Calculated properties

Compound & Space group & System & Functional & Remark & Result \\
\hline
interstitial O at the asymmetric 35.4° grain boundary (1 -4 1)/(-11 -4 5) (Σ27) in fcc Cu & - & site ranked 12 of 91 from the most stable by a learned potential, 1.23 solute atoms per nm² & r²SCAN & the solute changed the boundary's structure & shortest oxygen-copper distance 1.95 angstrom; Bader partial charge on the O solute -1.10 e; Voronoi cell volume of the O solute 9.8 Å3 \\
a-InGaZnO$_{4}$ (cooling rate 270 K/ps) & - & H atom (neighbours Zn at 1.65 Å (which has 4 O), In at 1.88 Å (5 O); nearest O at 2.69 and 2.76 Å) at interstitial H (charge -1; as H on metal; nearest metals Zn at 1.6 Å, In at 1.9 Å, Zn at 2.9 Å, In at 3.1 Å and Ga at 3.2 Å) & r²SCAN & such values missed their lab check, which had only other elements; a learned potential made the glass; usually not the lowest form at this charge & C_Q(²H) 0.083 MHz; electric field gradient asymmetry parameter 0.04 \\
hydrogen interstitial (H_i) in a-In-Ga-Zn-O with In:Ga:Zn = 1:1:2 & - & simulation cell of 162 atoms, sample ID 6 & HSE06 (relaxed in HSE06) + transition-state theory with r2SCAN prefactors & a learned potential made the glass; the activation energy is too high, to judge by measurements & activation energy E$_{a}$ for diffusion of the defect with charge +1 between 100 and 400 °C 1.26 eV; log10 of the pre-exponential factor of the diffusion coefficient in cm²/s, q = +1, from 100 to 400 °C -0.9 \\
niobium metal & Im-3m & exchange of a solute Ga atom with a neighboring Nb vacancy, hop length 2.86 Å, hop vector (0.5, 0.5, 0.5) in units of the lattice vectors a, b, c & RPBE & not checked against measurements & forward hop barrier 0.60 eV \\
the gas-phase dissociative ionization e⁻ + OsO2Cl → OsO2⁺ + Cl + 2 e⁻ & - & - & r2SCAN-D4//ωB97X-D3(BJ) & not checked against measurements & minimum energy thermochemically required for the reaction at 0 K 14.09 eV \\
NH$_{2}$ + O → NH + OH reaction with all species adsorbed on Ru(10-11) & - & - & rev-vdW-DF2 & this method missed its lab check; the barrier may be too low, as DFT didn't follow the whole path & reaction barrier referenced to the separately adsorbed reactants 0.93 eV \\
the gas-phase dissociative ionization e⁻ + SiBr2I → SiBr2 + I⁺ + 2 e⁻ & - & - & CCSD(T)//ωB97X-D3(BJ) & not checked against measurements & minimum energy thermochemically required for the reaction at 0 K 11.60 eV \\
a-SiO$_{2}$ with a surface OH coverage of 4.1 per nm² & - & MoO2Br2 adsorbed on a full inhibitor layer of acetic acid (bound by AcOH + OH* → C2H3O2* + H2O; 3.4 per nm²), less one molecule per cell,, 1.45 nm² supercell & r2SCAN+rVV10 & one patch of a glass that a learned potential made; the slab has a lower form & closest Mo···O contact, Mo of the molecule to O of the surface 2.45 angstrom; vertical distance of the precursor's Mo above the undisturbed layer's highest heavy atom -1.3 angstrom; sum of the Bader net atomic charges over the adsorbed molecule -0.01 e \\
vacuum-separated ZrO$_{2}$ (100) slab containing 8 cation planes and constructed from the tetragonal structure (space group P42/nmc) & - & Miller indices referred to a 3.6 × 3.6 × 5.2 Å cell, 3 HCl adsorbed per 37 Å² surface cell on each side & r2SCAN+rVV10 & not checked against measurements; some molecules are loosely bound and turn easily; sensitive to the arrangement of H; the k-mesh can miss a band edge & ionization energy averaged over both surfaces 7.88 eV; mean electron affinity of the two faces 3.85 eV; calculated bandgap (counting any surface states) 4.0 eV \\
baddeleyite-type hafnia & - & substitutional tellurium on the oxygen site, 4-fold Hf-coordinated O site, mean distance 2.20 Å, total magnetic moment 1 μB for q = +5 and 0 μB for q = +4, metastable configuration for q = +5 & r²SCAN & it has rearranged away from the named sites; one charge is never the lowest (negative U); an unsure charge correction; the host also self-traps holes; such energies were too low in their lab check & vertical valence-band-to-defect transition energy, initial charge +5 1.09 eV \\
entrance-channel complex of the gas-phase Si(OCH$_{3}$)$_{3}$(CH$_{2}$CH$_{2}$CH$_{3}$) + c-(OSiH$_{2}$OSiH$_{2}$OSiH$_{2}$OSiH$_{2}$) → Si(OCH$_{3}$)$_{2}$(CH$_{2}$CH$_{2}$CH$_{3}$)(OSiH$_{2}$OSiH$_{2}$OSiH$_{2}$OSiH$_{2}$OCH$_{3}$) reaction & - & singlet; second reactant: a molecular model of a siloxane ring of four Si; surface modeled: silica & ωB97X-D3(BJ) & - & Si-O distance (shorter bond that the reaction breaks) 1.63 Å; Si-O Mayer bond order (shorter bond that the reaction breaks) 1.12; Si-O distance (longer bond that the reaction breaks) 1.65 Å; Si-O Mayer bond order (longer bond that the reaction breaks) 1.11; silicon–oxygen distance of the shorter bond formed during the reaction 3.05 angstrom; bond order from Mayer analysis of the shorter Si–O bond formed on going from reactants to products 0.02 \\
VSi2 & P6222 & jump of one host V atom into a neighboring V vacancy, 3.09 Å jump with fractional vector 0.5, 0, -0.33 & GGA-PBEsol & not checked against measurements; not relaxed in its magnetic state & forward hop barrier 4.88 eV \\
β-Si$_{3}$N$_{4}$(0001) with NH$_{2}$ and NH coverages of 6.0 and 6.0 nm⁻² & - & band of the rock of CH3 bonded to N (the 3rd highest in wavenumber of 3 such; 4 modes per cell) at the reacting site after the step N-H* + SiMe2(NMe2)2 → N-SiMe(NMe2)2* + CH4, cell area 1.5 nm² & r2SCAN+rVV10 & such values missed their lab check in r2SCAN+rVV10; the product may have lower forms & intensity-weighted band centre (harmonic) 1092 1/cm; harmonic band position after H → D exchange 840 1/cm \\
F-43m InAs containing 2.8×10²⁰ cm⁻³ of S_As defects (1.56% of As sites) & - & periodic dopant array, charge state q = 0, cell fixed to the undoped r2SCAN+rVV10 lattice, no SOC & r²SCAN & the same calculation in HSE06 missed its lab check & calculated band gap change of the undoped host at the same electron concentration in a jellium background -0.004 eV \\
coherent, periodic (111) multilayer of perovskite-phase SrTiO$_{3}$ and CaHfO$_{3}$ & - & 2 and 2 cation planes in turn, stress-free, space group R3 & LDA & not checked against measurements & calculated bandgap 3.1 eV \\
AlEt3 adsorbed on bare α-Al2O3(0001) & - & coverage 0.73 per nm², reacted: split into AlC2H5 (on O) and 2 × C2H5 (on Al), 2 Al-C bonds opened & ωB97M-V//r2SCAN+rVV10 & not checked against measurements; counts from the monomer, though the vapour can be largely dimers; other products may be lower & E$_{ads}$ for reactive adsorption from the gas phase (negative if exothermic) -4.68 eV \\